Computed values

Compound & Space group & Case & Theory & Remark & Result \\
\hline
C16H8Br2P2O2 & No. 14 & - & HSE06+D3 & doubtful: the cells may differ in a second way, such as a distortion that only some of them made, so their differences needn't come from the stated change & computed VBM–CBM gap 1.52 eV \\
RhNiAl & Fmmm & - & GGA-PBEsol & - & ρ_calc 7.064 g cm⁻³; mean nearest-neighbor separation 2.434 Å; unit-cell parameter a 5.250 Å; unit cell dimension b 7.731 Å; c-axis length 8.738 Å; avg. NN distance at the Ni site (9 neighbors) 2.645 Å \\
MgZn2Se2Te & P3m1 & - & GGA-PBEsol & - & ΔEf -0.70 eV/atom \\
NaCuSe & No. 67 & +2% biaxial strain parallel to (001), zero out-of-plane strain & DD-r2SCANH & - & computed VBM–CBM gap 3.37 eV \\